Ge DB with Ge_2O backbonding near the HfO2/Ge(001) interface (0.4 Å into the Ge from interface 2, the lower (001) face of Ge against HfO2, total charge 0, reaction: Ge-H + H2O → Ge-OH + H2) was studied in DFT (r2SCAN) (remark: one path at one site in one model; an end point may not be fully relaxed; may include a change elsewhere in the stack; more than one step, with one saddle converged; the path dips below its start; not checked against measurements), where its E_a,fwd equals 0.13 eV.
A Zn atom (bonded to 4 O; 3.92 Å from the defect) at an O vacancy (charge 0; the missing O was bonded to 4 Zn; nearest metals Zn at 1.6 Å, Zn at 1.8 Å, Zn at 1.9 Å, Zn at 2.1 Å and Zn at 3.5 Å) in amorphous In-Zn oxide (In:Zn = 1:3) was studied in DFT (r2SCAN) (remark: such values missed their lab check; a learned potential made the glass), where its C_Q(⁶⁷Zn) equals 25.8 MHz and its electric field gradient asymmetry parameter equals 0.53.